{"formula": "(110)-oriented silicon with hydrogen surface termination outside the reaction site", "case": "band of the bend of SiH bonded to three Si (4 modes per cell) at the reacting site before the step Cl* + H* → HCl(g) (at two bonded surface atoms (Ge-Cl and Ge-H)), 1.3 nm² supercell", "xc": "DFT-PBEsol", "remark": "not checked against measurements; rough, from few k-points", "absolute IR intensity A per cell (E ∥ surface, both directions summed) [km/mol]": 870}
{"formula": "α-cristobalite SiO2(101) surface with 4.9 single silanol groups per nm²", "case": "band of the Si-O stretch of OH bonded to Si (mixed with the bend of OH bonded to Si; one mode per cell) at the reacting site after the step Hf-O-H* + SiH3(NiPr2) → Hf-O-SiH3* + HNiPr2 (earlier: HfCl4 binds at O-H and loses Cl as HCl, then H2O replaces the grafted group's Cl with OH, releasing HCl (three times)), 1.6 nm² supercell", "xc": "DFT-PBEsol", "remark": "not checked against measurements; the product may have lower forms", "out-of-plane IR intensity per cell [km/mol]": 160}